First-principles data

We ran DD-PBE0 on HSE06 geometries on Ga on Al's site in alpha-Al2O3 (R-3c) (charge +1, spin 1/2, about C1 symmetry, nucleus: Al with 6 O at 1.85 to 1.97 Å, 3.33 Å from the atom with the most spin) (remark: the isotropic part lacks core polarization) and found that its isotropic ²⁷Al HFCC is -8.75 MHz and its ²⁷Al dipolar hyperfine coupling b (A$_{∥}$ = a$_{iso}$ + 2b) is 0.59 MHz.